Relaxed structures from a DFT study of interstitial H near the interface of amorphous La2O3 on amorphous SiO2

They can include metastable forms and reference structures, such as a clean host or a free molecule. Learned potentials proposed many of the starting structures, and made any amorphous part.

A periodic cell (La36O124Si35), relaxed in r2SCAN:
195
Lattice="11 0 0 0 11 0 0 0 26.0342" pbc="T T T"
La 4.689 10.334 0.028
O 5.818 8.095 0.111
La 1.147 0.798 0.282
O 1.06 8.103 0.461
O 7.191 0.05 0.613
O 2.767 3.575 0.564
La 8.674 3.106 0.839
O 9.78 0.493 0.855
O 0.187 3.246 0.934
La 10.227 6.579 1.007
O 2.833 10.502 1.063
O 6.238 3.315 1.499
La 2.76 6.601 1.568
O 8.73 5.048 2.256
La 7.173 8.706 2.283
O 5.224 10.111 2.321
O 1.178 1.069 2.69
O 0.698 5.879 2.719
O 9.532 8.358 2.681
La 6.271 1.22 2.859
La 2.413 3.249 2.935
O 8.551 2.188 2.987
O 4.005 5.296 3.155
La 10.014 0.144 3.332
O 3.989 1.744 3.349
O 2.655 8.071 3.433
La 2.901 10.557 3.44
La 6.665 4.827 3.49
La 10.209 4.125 4.011
O 6.475 7.302 4.005
O 7.682 10.438 3.971
La 0.45 7.709 4.344
O 6.179 2.719 4.734
O 0.602 10.056 4.772
La 4.103 6.995 5.042
O 10.174 1.775 5.138
O 1.771 3.285 5.143
O 8.27 4.48 5.174
O 10.692 5.754 5.596
La 4.196 2.76 5.831
La 7.397 8.87 5.782
O 3.369 0.444 5.893
La 8.057 1.999 5.872
La 1.036 1.029 6.315
O 3.986 5.091 6.284
O 1.939 7.405 6.319
O 5.312 8.368 6.697
La 1.645 5.055 6.907
O 7.204 10.864 7.089
La 8.912 5.685 7.279
O 9.058 8.228 7.314
O 8.731 3.253 7.708
La 4.684 10.485 7.671
La 0.717 8.703 7.928
O 10.695 10.845 7.905
O 1.453 2.739 7.988
O 4.977 2.106 8.05
O 6.68 5.413 8.288
O 10.953 5.478 8.612
O 2.587 9.859 8.564
La 8.714 10.334 8.814
La 4.941 6.757 8.892
O 2.998 5.343 9.089
La 6.927 3.278 9.176
La 10.459 3.048 9.383
La 3.176 2.88 9.507
O 5.292 9.142 9.643
O 8.705 1.429 9.951
O 0.51 8.44 10.344
O 8.688 4.366 10.385
La 1.327 6.046 10.598
O 1.17 3.656 10.853
La 2.803 9.771 10.867
O 2.676 1.187 11.043
O 6.149 6.53 11.152
O 3.304 7.397 11.248
O 8.464 9.823 11.179
O 6.382 2.437 11.458
La 6.354 8.795 11.64
O 4.061 3.828 11.665
La 8.373 1.179 12.135
La 8.039 5.363 12.204
Si 5.339 3.171 12.441
La 10.239 8.806 12.405
O 4.863 10.514 12.367
La 1.979 2.578 12.69
O 10.64 6.342 12.688
La 4.286 6.112 12.838
O 10.939 1.434 12.896
O 1.486 9.634 13.001
O 6.006 4.407 13.232
O 1.914 5.12 13.215
O 8.729 3.285 13.261
O 8.205 7.74 13.308
O 4.634 2.041 13.428
Si 4.722 0.42 13.668
Si 0.528 5.648 13.86
O 5.725 7.716 13.927
O 9.435 10.649 13.874
Si 10.534 0.738 14.316
O 3.287 0.142 14.39
Si 1.992 10.147 14.434
O 6.059 0.218 14.6
O 10.701 4.439 14.594
Si 7.194 7.773 14.586
Si 9.416 3.423 14.7
O 0.891 6.757 15.035
O 0.815 0.068 15.101
O 9.937 1.975 15.235
O 2.446 8.866 15.329
O 3.513 6.369 15.448
O 7.395 9.106 15.5
O 7.554 6.522 15.576
O 8.29 4.019 15.726
Si 2.192 7.345 15.778
Si 6.69 10.487 15.909
O 5.674 4.821 16.181
Si 7.288 5.132 16.34
O 7.764 0.452 16.644
Si 4.257 5.446 16.617
O 5.459 10.211 16.927
O 3.156 4.313 16.986
O 2.087 7.352 17.397
O 0.993 2.895 17.707
O 7.638 5.192 17.939
O 4.494 6.441 17.874
Si 8.279 1.178 17.986
O 9.888 1.363 18.026
O 7.56 2.615 18.198
Si 2.391 3.544 18.189
Si 3.335 7.44 18.44
Si 5.184 9.882 18.477
O 3.901 8.925 18.583
O 3.406 2.389 18.67
Si 10.758 2.546 18.706
O 9.782 3.835 18.89
Si 8.161 3.969 18.871
O 6.506 9.172 19.132
O 4.84 0.251 19.269
O 7.908 0.34 19.302
O 1.943 4.54 19.395
Si 3.758 1.304 19.812
O 2.869 6.927 19.873
Si 7.581 9.975 20.054
O 0.342 2.112 20.162
O 2.423 0.511 20.269
O 7.649 4.116 20.399
O 8.978 9.226 20.388
Si 2.499 5.519 20.554
O 4.394 2.144 21.049
Si 1.083 0.983 21.066
O 3.833 4.795 21.101
O 0.047 10.764 21.237
O 0.204 8.148 21.343
O 6.781 10.347 21.402
Si 10.201 9.41 21.459
O 1.475 5.898 21.758
Si 4.407 3.523 21.891
Si 7.478 3.84 21.976
O 2.752 8.139 22.227
Si 1.275 7.426 22.32
O 8.015 2.365 22.436
O 5.897 3.882 22.364
O 1.61 1.595 22.469
O 8.208 4.992 22.828
O 9.521 9.453 22.917
Si 6.196 10.246 22.87
O 4.65 9.786 22.996
O 3.526 3.327 23.244
Si 3.817 8.437 23.38
O 6.251 0.698 23.589
Si 2.408 2.214 23.745
O 4.886 7.274 23.697
O 7.054 9.179 23.72
Si 7.529 1.704 23.852
O 0.84 7.593 23.863
Si 8.596 8.784 24.034
O 8.775 7.2 24.089
Si 8.226 5.68 24.297
O 8.701 0.801 24.534
O 1.242 3.017 24.583
O 3.199 1.255 24.757
O 3.036 8.712 24.793
O 0.779 10.136 24.765
O 7.088 2.829 24.883
O 6.687 5.803 24.871
Si 1.337 8.683 25.03
Si 5.46 6.853 25.186
O 9.137 5.005 25.4
O 8.903 9.338 25.535
La 4.995 3.655 25.686
O 1.143 5.513 25.902
O 4.39 5.889 25.901
Si 8.633 10.918 25.933
Si 1.279 3.941 25.975

A periodic cell (HLa72O248Si70, charge +2, net moment 1 μB), relaxed in HSE06:
391
Lattice="11 11 0 -11 11 0 0 0 26.0342" pbc="T T T"
La -6.006 10.439 0.011
La 4.853 10.506 0.033
O 4.613 16.764 0.047
Si 1.346 3.857 0.101
Si 1.394 14.859 0.052
O 5.619 8.14 0.247
O -5.281 8.117 0.272
O 0.961 8.2 0.251
O 0.967 19.145 0.341
O 7.383 10.863 0.53
La -9.65 11.813 0.486
La 1.32 11.845 0.461
O -3.567 10.764 0.573
La -2.274 3.015 0.814
O 2.736 3.334 0.839
La -2.235 13.954 0.774
O 0.125 14.228 0.831
La -0.61 6.475 0.901
O -1.025 11.409 0.856
O 9.945 11.423 0.858
O 2.743 14.349 0.868
La -0.668 17.402 0.865
O 0.136 3.22 0.972
O 2.966 10.373 1.108
O -7.869 10.518 1.064
La 2.858 7.272 1.364
La 2.807 17.948 1.374
O 6.172 14.296 1.569
O -5.012 14.421 1.554
O -2.159 5.011 2.25
O -2.132 15.86 2.218
La 7.202 9.054 2.36
O 5.342 10.698 2.374
O -5.509 10.623 2.462
O 0.945 17.036 2.539
O -1.627 19.078 2.489
O 1.02 6.277 2.577
O -1.39 8.436 2.648
La -3.711 9.04 2.588
La -4.415 16.461 2.708
La -4.521 5.322 2.825
O 4.216 5.923 2.881
O 1.277 11.948 2.944
O -2.478 12.996 2.87
O 8.645 13.072 2.93
O -9.741 11.576 2.99
O 4.109 16.682 2.971
La 2.801 4.109 3.219
La -0.913 11.014 3.313
La 10.013 11.067 3.316
La -4.754 12.742 3.305
O -8.247 8.274 3.353
O 2.851 8.399 3.424
La -7.729 10.515 3.387
La 2.696 14.823 3.364
La 3.161 10.7 3.464
La 6.384 12.542 3.475
O -4.618 7.497 4.047
O 6.475 7.59 3.984
O 4.045 13.186 4.115
La -1.312 3.938 4.231
La 0.249 7.626 4.249
O 7.814 10.418 4.158
O -7.238 13.246 4.163
La 0.08 18.402 4.183
La -1.501 14.861 4.287
O -4.142 15.136 4.442
O -2.968 10.132 4.563
O 6.956 15.036 4.581
O 1.054 3.868 4.704
La 4.163 7.186 4.886
O 0.914 14.713 4.913
O -0.65 1.646 5.042
La -7.025 7.136 4.959
O 0.529 9.898 4.973
O -0.916 12.607 5.06
O -0.686 20.392 5.243
La 1.625 1.706 5.465
O 3.626 5.019 5.525
O -1.333 16.949 5.518
O -4.64 12.567 5.573
O 3.592 15.92 5.642
O -0.943 5.834 5.662
La 8.047 8.527 5.818
O -8.239 10.596 5.85
La 1.203 12.501 5.754
O 6.344 12.382 5.894
O 1.707 18.342 6.024
O 1.888 7.404 6.094
O 3.213 10.715 6.123
La -3.594 8.456 6.173
La 5.385 14.521 6.218
La -5.664 14.556 6.178
La -2.665 11.935 6.391
La 8.626 11.993 6.415
La 1.497 5.166 6.736
La 1.504 16.112 6.805
O 5.746 7.496 6.909
O -5.798 8.159 6.893
H 6.034 6.566 7.024
La 1.131 20.457 6.992
La 1.559 9.444 7.06
O 7.496 10.219 7.439
La 5.177 10.799 7.529
O -2.24 14.059 7.55
O 1.684 2.774 7.556
O -2.183 3.049 7.598
O -3.684 10.272 7.632
O 1.61 13.754 7.664
La -2.098 5.606 7.833
La -6.222 10.386 7.8
O -0.192 11.207 7.779
La -2.22 16.627 7.842
O -2.104 7.917 7.903
O 10.544 11.235 7.906
O -4.704 15.893 7.95
O -1.963 18.911 7.894
O -4.735 4.925 8.034
O -5.924 12.972 8.235
O 5.092 12.979 8.345
O -0.018 5.146 8.587
O 3.323 9.111 8.63
O -8.316 9.747 8.612
O -0.082 16.146 8.571
O 2.906 16.342 8.845
O 2.916 5.35 8.868
La -0.289 2.539 8.992
La -0.366 13.667 9.031
La -6.192 6.75 9.076
La 4.652 6.904 9.17
La 9.286 9.777 9.236
La -1.593 9.87 9.159
La -3.947 13.945 9.224
La -7.76 13.875 9.321
La 7.117 14.009 9.3
La 3.208 13.921 9.359
O -5.905 9.113 9.791
O 5.152 9.335 9.765
O -2.075 12.357 10.012
O -2.534 4.703 10.147
O 8.907 12.42 10.076
O -2.555 15.626 10.128
La 1.201 5.844 10.467
O 0.279 8.935 10.513
La 1.151 16.96 10.458
O 1.176 3.541 10.64
O 0.108 19.697 10.587
O 1.149 14.605 10.67
O -8.378 12.138 10.803
O 2.539 12.123 10.761
La -8.3 9.72 10.856
La 2.657 9.777 10.904
O -4.948 6.603 11.137
O 3.118 18.198 11.105
O 6.044 6.691 11.154
O 3.161 7.245 11.154
O -2.501 9.823 11.371
O 8.402 9.836 11.452
O -4.474 13.385 11.534
O -6.844 14.775 11.477
O 4.136 14.762 11.498
O 6.512 13.388 11.568
La -4.646 8.878 11.672
La 6.321 8.896 11.8
La -2.999 16.366 12.14
La -3.014 5.394 12.171
La -2.449 12.175 12.2
La 8.55 12.192 12.248
O -6.198 10.488 12.439
Si -5.625 14.148 12.365
Si 5.357 14.147 12.395
La 2.025 2.502 12.5
O 4.671 10.462 12.481
La 1.98 13.551 12.504
O -0.341 6.298 12.599
La -0.724 8.802 12.633
O -0.365 17.249 12.635
La -0.742 19.764 12.694
La 4.241 6.083 12.82
La 4.232 17.097 12.789
O 0.041 1.475 13.027
O 0.035 12.466 13.043
O 1.896 5.02 13.103
O -9.476 9.703 13.091
O 1.547 9.721 13.101
O -5.026 15.43 13.139
O 1.903 16.015 13.143
O -2.172 3.4 13.237
O -2.172 14.381 13.24
O 5.948 15.426 13.171
O -2.823 7.65 13.345
O 4.566 13.045 13.348
O -6.401 13.054 13.335
O -2.856 18.615 13.362
Si -6.279 11.452 13.701
Si 4.666 11.451 13.732
Si 0.559 5.634 13.782
Si 0.555 16.609 13.814
O -5.319 7.703 13.86
O 5.671 7.699 13.93
O -1.507 10.705 13.972
O 9.516 10.72 14.007
Si -0.387 0.806 14.453
Si -8.962 10.2 14.524
O -7.688 11.217 14.475
Si -0.417 11.784 14.456
Si 7.126 7.745 14.63
Si -3.879 7.764 14.586
Si 2.027 10.203 14.554
O 3.279 11.248 14.552
O -4.928 11.326 14.62
O 6.055 11.286 14.588
Si -1.548 3.52 14.712
O -0.273 4.541 14.653
Si -1.555 14.496 14.72
O -0.258 15.49 14.674
O 0.984 6.834 14.849
O 0.965 17.821 14.875
O -10.134 11.099 15.235
O -1.045 2.075 15.278
O 0.817 11.057 15.251
O -1.081 13.041 15.289
O 3.522 6.327 15.402
O -8.494 8.888 15.368
O 2.522 8.887 15.371
O -3.675 9.152 15.409
O 7.361 9.155 15.406
O 3.519 17.342 15.409
O -2.72 4.107 15.684
O -3.575 6.583 15.661
Si 2.233 7.348 15.729
O -2.714 15.107 15.693
O -3.556 17.591 15.724
Si 2.224 18.351 15.74
Si -4.314 10.534 15.91
Si 6.698 10.534 15.891
O -5.332 15.771 16.181
O 5.653 15.771 16.185
Si -3.751 5.15 16.365
Si -3.738 16.141 16.394
Si 4.251 5.41 16.596
O 7.793 11.469 16.628
Si 4.234 16.41 16.598
O -3.2 11.422 16.683
O 5.484 10.244 16.912
O -5.548 10.266 16.919
O 3.149 4.287 16.965
O 3.116 15.296 16.957
O 2.087 7.306 17.34
O 2.079 18.31 17.352
O 0.998 2.878 17.724
O 4.492 6.428 17.826
O 0.961 13.893 17.755
O 4.474 17.41 17.843
O -3.378 5.182 17.954
Si -2.723 12.159 18.037
Si 8.289 12.176 17.994
O -3.384 16.16 17.986
O -1.103 1.353 18.081
O -1.115 12.341 18.142
Si 2.405 3.517 18.179
O -3.434 13.603 18.202
O 7.581 13.616 18.201
Si 2.382 14.53 18.181
Si 3.337 7.432 18.383
Si 3.326 18.42 18.402
O -7.097 8.902 18.509
O 3.908 8.916 18.496
Si -5.824 9.875 18.454
Si 5.192 9.876 18.45
O -7.579 13.354 18.635
O 3.408 13.369 18.619
Si -0.233 2.555 18.733
Si -0.245 13.549 18.788
O -1.205 3.849 18.869
Si -2.823 3.969 18.877
Si -2.86 14.941 18.921
O -1.241 14.823 18.965
O -4.488 9.149 19.062
O 6.505 9.144 19.096
O -6.183 11.205 19.301
O 4.842 11.228 19.262
O -3.169 11.346 19.346
O 7.867 11.32 19.279
O 1.992 4.522 19.389
O 1.984 15.533 19.396
O 2.881 6.934 19.819
Si -7.245 12.296 19.806
Si 3.778 12.311 19.779
O 2.874 17.929 19.845
Si -3.399 9.909 20
Si 7.617 9.92 19.996
O 0.355 2.172 20.201
O -1.942 9.226 20.21
O 9.055 9.205 20.234
O 0.386 13.168 20.24
O -8.588 11.543 20.291
O 2.447 11.536 20.267
O -3.297 4.109 20.414
O -3.396 15.057 20.444
Si 2.535 5.531 20.523
Si 2.511 16.528 20.549
O -6.617 13.166 21.024
O 4.424 13.178 20.988
O 3.874 4.831 21.084
O 0.343 8.211 21.146
Si -9.921 12.02 21.089
Si 1.13 12.001 21.094
O 3.828 15.816 21.14
O 0.068 10.802 21.185
O 0.36 19.229 21.205
O 0.022 21.816 21.186
Si -0.729 9.41 21.29
Si -0.738 20.408 21.32
O -4.155 10.11 21.407
O 6.889 10.211 21.4
O 1.521 5.953 21.723
O 1.481 16.941 21.738
Si -6.624 14.532 21.878
Si 4.435 14.527 21.871
Si -3.499 3.85 21.987
Si -3.573 14.827 22.026
Si 1.366 7.514 22.192
O 2.878 8.15 22.179
O 5.92 14.891 22.332
Si 1.353 18.492 22.252
O 2.887 19.078 22.26
O -5.148 14.836 22.423
O 1.698 12.52 22.525
O -9.405 12.561 22.528
O -2.992 13.396 22.548
O 8.046 13.397 22.489
O -1.437 9.378 22.731
O -2.91 16.04 22.846
O -1.443 20.366 22.761
O -2.811 5.016 22.851
Si -4.657 10.048 22.901
Si 6.334 10.139 22.877
O 4.774 9.75 23.034
O -6.208 9.655 23.138
O 3.601 14.264 23.239
O -7.554 14.359 23.194
Si 3.884 8.436 23.388
Si -7.111 8.341 23.478
O -4.569 11.5 23.61
O 6.42 11.583 23.598
O 0.852 7.815 23.69
O -3.79 8.979 23.743
O 7.167 9.051 23.731
O 4.908 7.256 23.769
Si 2.523 13.14 23.779
Si -8.575 13.193 23.774
O 0.836 18.773 23.756
O -6.091 7.157 23.855
Si -2.202 8.684 23.941
Si -3.44 12.645 23.924
Si 7.592 12.694 23.887
Si -2.259 19.716 23.96
O -1.935 7.117 24.07
O -2.046 18.138 24.11
Si -2.647 5.674 24.314
Si -2.758 16.69 24.314
O -2.172 11.889 24.619
O 8.841 11.914 24.584
O 1.329 2.957 24.718
O 0.951 10.379 24.726
O 1.431 13.938 24.685
O -7.947 8.656 24.842
O 3.049 8.751 24.758
O -10.024 10.317 24.806
O -7.637 12.343 24.77
O 3.402 12.271 24.828
Si 1.345 8.865 24.879
O 7.015 13.747 24.935
O -4.085 5.982 25.028
O -4.054 13.649 24.998
O -4.207 16.971 25.033
Si 1.355 19.798 24.964
Si -5.438 6.834 25.331
Si 5.452 6.876 25.272
O -1.877 15.884 25.35
O -1.761 4.896 25.371
O -1.761 9.321 25.355
O 9.175 9.354 25.373
La -6.17 14.571 25.66
La 4.912 14.502 25.761
Si -2.134 10.818 25.89
Si 8.835 10.873 25.873
O 1.384 16.429 25.889
O 1.326 5.434 25.987
O 4.425 5.845 25.954

A periodic cell (HLa72O248Si70, charge +1), relaxed in HSE06:
391
Lattice="11 11 0 -11 11 0 0 0 26.0342" pbc="T T T"
La -6.184 10.374 0.094
La 4.88 10.387 0.108
Si 1.317 14.918 0.144
O -5.281 8.074 0.224
O 5.671 8.06 0.239
O 1.007 8.07 0.39
La -9.731 11.883 0.417
O 1.011 19.205 0.351
La 1.344 11.853 0.466
O 7.385 10.738 0.604
O -3.614 11 0.714
La -2.326 14.127 0.688
La -2.302 2.938 0.778
O 0.091 3.311 0.784
O 2.697 3.318 0.773
O 9.931 11.397 0.82
La -0.62 6.274 0.89
O -1.008 11.394 0.876
O 2.71 14.421 0.883
La -0.725 17.593 0.855
O 0.08 14.323 1.009
O 2.991 10.442 1.107
O -8.055 10.52 1.11
La 2.897 6.87 1.357
La 2.775 17.888 1.38
O -4.808 14.251 1.534
O 6.061 14.271 1.577
O -2.338 16.152 2.067
O -2.178 4.84 2.221
La -3.686 8.874 2.353
La 7.234 8.855 2.412
O -5.666 10.378 2.395
O -1.526 7.961 2.498
O 5.355 10.446 2.455
O 1.047 5.89 2.587
O 0.75 17.038 2.593
O -1.411 19.405 2.573
La -4.454 5.272 2.812
O -9.791 12.029 2.838
O 8.604 12.977 2.833
O -2.343 13.218 2.777
O 4.158 5.483 2.893
O 1.36 11.938 2.914
O 4.177 16.715 2.897
La -4.434 16.12 3.049
La -4.53 12.33 3.086
La 2.515 3.721 3.213
La 10.006 11.013 3.283
La -0.858 11.149 3.308
O 2.872 8.117 3.357
La -8.015 10.648 3.439
La 2.969 14.728 3.356
O 2.698 19.215 3.356
La 3.051 10.434 3.48
La 6.41 12.349 3.473
O -6.955 12.955 3.768
La -0.868 15.027 3.85
O 6.398 7.323 3.977
O -4.541 7.502 3.989
La 0.209 7.431 4.124
O -3.084 10.367 4.144
O 7.824 10.178 4.22
O 4.303 13.238 4.216
La 0.363 18.652 4.169
La -1.491 3.797 4.308
O -3.927 4.125 4.624
O 0.467 9.691 4.657
O 0.685 21.013 4.804
O 0.911 3.495 4.905
La 4.02 6.882 4.938
La -6.88 7.139 4.896
O 1.259 14.597 4.865
O -0.807 12.773 4.985
O -3.116 15.542 5.007
O -1.11 1.53 5.132
O -4.42 13.15 5.299
H -3.565 14.706 5.255
O -0.54 16.778 5.448
O 3.522 4.58 5.531
O -0.927 5.755 5.644
O 3.736 15.954 5.594
O 6.475 12.396 5.778
La 0.994 1.415 5.899
La 1.268 12.513 5.907
O 1.849 7.211 5.987
La 7.269 8.601 5.999
La -3.589 8.697 5.982
O 2.974 10.721 5.958
La -6.522 13.501 5.975
O -7.816 11.195 6.146
O 1.959 18.412 6.076
La 5.425 14.444 6.178
La -2.508 12.248 6.4
La 1.558 16.149 6.736
La 1.395 5.041 6.753
O 5.129 8.187 6.783
O -5.715 8.298 6.815
La 8.437 12.026 6.795
La 1.364 9.334 6.919
La 1.476 20.439 7.03
La -2.101 16.569 7.256
O -3.673 10.516 7.423
O -0.371 11.024 7.412
O -2.107 18.874 7.451
O -2.299 3.229 7.589
O 10.596 10.846 7.631
La -2.19 5.71 7.725
O -2.206 8.02 7.691
O 7.296 10.196 7.693
La 4.812 10.518 7.747
O -2.282 14.151 7.676
O 1.398 2.759 7.803
O 1.483 13.834 7.767
La -6.06 10.441 7.954
O -4.704 5.054 8.113
O -5.999 12.969 8.263
O 5.039 13.073 8.275
O -4.513 16.284 8.255
O -0.112 16.323 8.493
O -0.086 5.338 8.609
O 2.743 9.864 8.621
O -8.17 9.721 8.744
O 2.927 5.386 8.832
O 2.941 16.451 8.845
La 4.871 6.822 9.028
La -6.14 6.784 9.074
La 9.315 9.531 9.068
La -1.604 9.894 9.087
La -4.077 14.274 9.155
La -0.507 3.04 9.332
La -0.476 14.009 9.296
La 6.972 14.109 9.306
La -7.882 13.936 9.412
La 3.158 13.972 9.388
O 5.142 9.164 9.795
O -5.741 9.132 9.851
O -1.866 12.205 9.948
O 8.828 12.447 9.907
O -2.371 4.571 10.181
La 1.246 6.15 10.437
O -2.305 15.275 10.36
La 1.17 17.155 10.392
O 0.158 8.638 10.451
O 0.01 19.424 10.454
O 1.21 14.782 10.749
O 1.192 3.726 10.763
La 2.813 9.836 10.858
O -8.354 12.213 10.934
O 2.629 12.248 10.88
La -8.103 9.807 10.977
O -4.848 6.568 11.135
O 3.208 7.289 11.148
O 6.146 6.608 11.152
O 3.203 18.299 11.165
O -2.502 9.798 11.328
O 8.484 9.8 11.324
O -4.513 13.37 11.449
O -6.838 14.797 11.496
O 4.206 14.825 11.511
O 6.529 13.401 11.574
La -4.559 8.835 11.749
La 6.35 8.87 11.691
La 8.534 12.134 12.102
La -2.432 12.218 12.067
La -2.954 5.369 12.18
La -2.938 16.342 12.167
Si -5.603 14.14 12.345
O 4.81 10.535 12.439
Si 5.398 14.176 12.42
O -6.151 10.487 12.461
La 2.027 2.607 12.608
O -0.278 6.302 12.61
La -0.715 8.796 12.581
La 2.023 13.626 12.574
La -0.761 19.737 12.625
O -0.281 17.28 12.655
La 4.293 6.091 12.781
La 4.259 17.093 12.804
O 0.036 1.476 12.965
O -9.482 9.664 13.046
O 1.535 9.715 13.032
O 0.049 12.54 13.006
O -4.978 15.405 13.126
O -2.173 3.34 13.211
O 1.978 5.06 13.222
O 6.016 15.441 13.2
O -6.372 13.063 13.345
O -2.195 14.347 13.265
O 1.985 16.045 13.281
O -2.777 7.604 13.361
O 4.599 13.092 13.379
O -2.801 18.641 13.383
Si -6.277 11.467 13.713
Si 4.704 11.485 13.713
Si 0.593 5.643 13.813
O -5.269 7.657 13.908
O 5.696 7.703 13.889
O 9.478 10.724 13.913
O -1.521 10.766 13.878
Si 0.596 16.628 13.858
Si -0.419 0.795 14.376
O -7.729 11.233 14.415
Si -0.423 11.822 14.389
Si -8.986 10.189 14.479
Si 2.014 10.211 14.478
O 3.278 11.244 14.457
O -0.265 4.504 14.609
Si -3.822 7.734 14.611
Si 7.135 7.767 14.611
O 6.043 11.332 14.642
Si -1.546 3.486 14.682
O -4.969 11.315 14.673
Si -1.556 14.492 14.725
O -0.271 15.505 14.663
O 0.952 6.828 14.919
O 0.959 17.826 14.954
O -10.178 11.069 15.168
O 0.81 11.072 15.174
O -1.038 2.046 15.253
O -8.484 8.904 15.344
O 2.495 8.911 15.333
O -1.053 13.049 15.295
O 3.534 6.387 15.416
O -3.61 9.156 15.367
O 7.324 9.165 15.423
O 3.542 17.373 15.448
O -2.704 4.096 15.665
O -3.502 6.591 15.716
Si 2.226 7.381 15.736
O -2.716 15.115 15.692
O -3.56 17.602 15.704
Si 2.239 18.376 15.763
Si -4.286 10.505 15.906
Si 6.678 10.545 15.917
O -5.347 15.799 16.182
O 5.682 15.806 16.204
Si -3.712 5.142 16.377
Si -3.745 16.156 16.373
Si 4.239 5.448 16.597
Si 4.266 16.444 16.628
O -3.172 11.404 16.659
O 7.801 11.437 16.671
O 3.118 4.333 16.948
O -5.481 10.157 16.935
O 5.455 10.286 16.943
O 3.168 15.315 17.004
O 2.087 7.358 17.35
O 2.108 18.374 17.377
O 0.98 2.906 17.728
O 1.019 13.884 17.751
O 4.474 6.434 17.856
O 4.499 17.445 17.876
O -3.347 5.162 17.968
Si -2.675 12.153 17.995
Si 8.294 12.163 18.022
O -3.383 16.167 17.965
O -1.097 1.347 18.105
O -1.069 12.336 18.096
O -3.392 13.593 18.146
Si 2.391 3.554 18.166
O 7.583 13.604 18.202
Si 2.419 14.536 18.209
Si 3.324 7.447 18.407
Si 3.347 18.451 18.434
O 3.903 8.927 18.535
Si -5.781 9.872 18.485
Si 5.178 9.895 18.476
O -7.071 8.928 18.589
O -7.575 13.395 18.592
O 3.433 13.374 18.672
Si -0.216 13.549 18.749
Si -0.227 2.55 18.755
O -1.216 3.824 18.948
Si -2.834 3.946 18.907
O -1.202 14.835 18.877
Si -2.822 14.937 18.858
O 6.511 9.16 19.077
O -4.473 9.162 19.163
O -6.121 11.266 19.229
O 4.824 11.224 19.329
O -3.098 11.342 19.311
O 7.87 11.34 19.332
O 1.982 4.543 19.39
O 1.989 15.529 19.423
Si -7.204 12.33 19.744
O 2.85 6.95 19.842
Si 3.768 12.317 19.843
O 2.862 17.94 19.858
Si 7.601 9.921 20.01
Si -3.381 9.966 20.057
O 0.402 2.155 20.203
O 9.04 9.209 20.248
O -8.529 11.535 20.213
O 0.357 13.172 20.227
O 2.426 11.565 20.342
O -3.368 4.072 20.428
O -1.962 9.243 20.35
O -3.328 15.024 20.386
Si 2.503 5.545 20.542
Si 2.522 16.537 20.563
Si -9.851 11.983 21.043
O -6.584 13.196 20.966
O 3.833 4.843 21.119
Si 1.091 12.041 21.135
O 4.398 13.185 21.061
O 3.862 15.843 21.127
O 0.1 21.772 21.117
O 0.286 19.178 21.248
O 0.31 8.228 21.277
O 0.045 10.83 21.266
Si -0.742 20.42 21.317
Si -0.744 9.439 21.421
O 6.829 10.164 21.399
O -4.145 10.311 21.432
O 1.477 5.943 21.739
Si -6.58 14.544 21.85
O 1.501 16.935 21.766
Si 4.401 14.554 21.912
Si -3.536 3.849 22.011
Si -3.52 14.799 21.961
O 2.831 19.136 22.235
Si 1.332 7.481 22.288
O 2.844 8.11 22.255
O -5.094 14.887 22.321
Si 1.327 18.483 22.274
O 5.889 14.875 22.408
O -9.298 12.491 22.479
O -2.999 13.336 22.476
O 8.032 13.409 22.531
O 1.6 12.612 22.568
O -2.842 5.058 22.812
O -2.794 15.97 22.778
O -1.448 20.508 22.759
O -1.426 9.425 22.878
Si -4.701 10.131 22.899
Si 6.286 10.124 22.883
O -6.255 9.725 23.036
O 4.737 9.713 23.089
O -7.437 14.284 23.201
O 3.492 14.369 23.246
Si -7.132 8.41 23.418
Si 3.869 8.384 23.449
O 6.352 11.587 23.561
O -3.861 9.002 23.685
O 7.166 9.079 23.743
O -4.606 11.54 23.691
Si -8.495 13.135 23.734
O -6.108 7.223 23.776
O 4.921 7.213 23.77
O 0.847 7.723 23.806
Si 2.428 13.244 23.817
O 0.85 18.755 23.791
Si -3.452 12.684 23.898
Si 7.541 12.659 23.894
O -2 18.171 23.861
Si -2.252 19.743 23.901
Si -2.296 8.729 24.016
O -2.039 7.157 24.157
Si -2.648 16.719 24.198
Si -2.723 5.684 24.298
O 1.374 2.933 24.605
O 8.753 11.822 24.592
O -10.056 10.329 24.741
O -2.207 11.957 24.665
O -7.93 8.724 24.812
O 3.062 8.661 24.843
O -7.619 12.286 24.785
O 3.328 12.367 24.832
O 1.323 14.004 24.76
O 0.933 10.258 24.855
O -4.03 13.795 24.878
O -4.08 17.013 24.923
O -4.195 5.909 24.971
Si 1.358 8.753 25.018
O 6.971 13.688 24.964
Si 1.366 19.833 24.956
Si 5.546 6.817 25.238
O -1.846 4.87 25.329
Si -5.514 6.822 25.256
O -1.726 15.996 25.261
O 9.172 9.268 25.374
O -1.997 9.38 25.462
La -6.136 14.466 25.743
La 4.866 14.498 25.74
O 1.414 5.434 25.824
O 4.571 5.724 25.91
Si 8.805 10.789 25.891
O 4.472 16.783 25.949
Si 1.364 3.864 25.991
Si -2.204 10.923 25.962
O 1.299 16.488 25.967
